hydroxylated MgO(111), with 13.1 bridging OH per nm², Ga atom (bonded to 3 C, and to O of the surface) of intact adsorbed GaMe3, coverage 1.09 per nm² by r2SCAN ΔSCF on r2SCAN+rVV10 geometries (remark: its lab check passed, but had no case like this; its calibration, in a metal, may not carry over) => binding energy Eb of the gallium 2p3/2 level with respect to the vacuum level of the surface without adsorbates (calibrated to one measured line) 1119.64 eV
the gas-phase abstraction Ta(CH3O)5 + O → Ta(CH3O)4(HCHO) + OH by transition-state theory with Eckart tunneling on ωB97M-V//ωB97X-D3(BJ) (remark: not checked against measurements; overstated, as the saddle lies below the reactants) => log₁₀ of the second-order rate constant (cm³ molecule⁻¹ s⁻¹) in the infinite-pressure limit at 100 °C -9.3, log₁₀ of the second-order rate constant (cm³ molecule⁻¹ s⁻¹) in the infinite-pressure limit at 200 °C -9.5, log₁₀ of the second-order rate constant (cm³ molecule⁻¹ s⁻¹) in the infinite-pressure limit at 300 °C -9.9, log₁₀ of the second-order rate constant (cm³ molecule⁻¹ s⁻¹) in the infinite-pressure limit at 400 °C -10.2
Si–Ge bond cleavage in Si(OH)F2-GeH3 (a cluster model of SiGe) by HF in aqueous solution, 3 additional explicit H₂O, etchant at 1 mol L⁻¹, associative reaction path by ωB97M-V/SMD//B3LYP-D4 (remark: this method missed its lab check) => Gibbs free energy of the reactant complex relative to the separated reactants at 25 °C 22.7 kJ/mol, ΔG_TS1 vs. isolated reactants (Si–F bond making plus 2 H transfers, T = 25 °C) 36.2 kJ/mol, ΔG of the adduct intermediate with respect to the separate reactants at 25 °C 12.7 kJ/mol, ΔG(separated reactants → TS2) for Si–Ge bond cleavage with 2 transfers of H at 25 °C 72.4 kJ/mol, Gibbs free energy change from the separated reactants to the product complex at 25 °C -83.4 kJ/mol
PtAl2 (No. 225), fluorite structure, uniaxial tension along [221], all other stress components relaxed by r2SCAN (remark: past the first instability in r2SCAN) => transverse strain along [1-10] at 12.5% tensile strain -1.6 %, transverse strain along [1-10] at 15% tensile strain -1.4 %, transverse strain along [1-10] at 17.5% tensile strain -1.2 %, transverse strain along [1-10] at 18.8% tensile strain -1.2 %, transverse strain along [1-10] at 20% tensile strain -1.1 %, transverse strain along [1-10] at 22.5% tensile strain -1.3 %
OH-terminated α-cristobalite SiO2(101) with 4.9 OH nm⁻² as single silanols, reaction O-AlMeCl* + N2H4 → O-AlCl(NHNH2)* + CH4 (co-reactant's ligand exchange; following O-H* + AlMe2Cl → O-AlMeCl* + CH4; the grafted Al is bonded to one O and one OH of the surface), simulation cell of area 1.63 nm² by r2SCAN+rVV10 (remark: includes a rearrangement of the surface) => change in zero-point energy upon adsorption, before any reaction 0.08 eV
hydroxylated α-Al2O3(0001), with 15.3 bridging OH per nm², reaction O-H* + SiMe(NMe2)3 → O-SiMe(NMe2)2* + HNMe2 (first ligand exchange), 1.37 nm² cell by RPBE//r2SCAN+rVV10 (remark: not checked against measurements) => ΔE_ads of the pre-reaction complex (negative when bound) 0.41 eV, energy of reaction ΔEr (reactants and products both separated) 0.66 eV, reaction energy from separated reactants to separated products at the most favorable site found 0.50 eV, ΔE (separated reactants → adsorbed products, before desorption) 0.84 eV, energy of desorption of the volatile reaction product -0.18 eV
SiH2Cl2* → SiHCl2* + H* on the Ni-terminated (100) surface of δ-Ni2Si (b < a < c setting) with 2.9 PF3/nm² preadsorbed, A = 1.05 nm² by harmonic transition-state theory on RPBE//rev-vdW-DF2 (remark: the layer rearranges into a higher form than its reference, and a lower one may exist; it may split as it lands) => log₁₀ of the forward rate constant kf (s⁻¹) at 200 °C 12.9, log₁₀ of the forward rate constant kf (s⁻¹) at 300 °C 12.9, log₁₀ of the forward rate constant kf (s⁻¹) at 400 °C 13.0
Ni interstitial in a-GeO2, charge +3, Fermi level at the gap centre, ⟨lowest-energy site⟩ averaged over the simulation cells by HSE06 on r2SCAN geometries (remark: not checked against measurements; a learned potential made the glass; charge or spin leaves the guest in some cells; this method may prefer other sites) => solution energy relative to a free nickel atom -1.09 eV